compound, space group, system, method, number of H atoms inserted per formula unit
Ba6Ga2O, #14, element: H, the filling of voids (r2SCAN), 1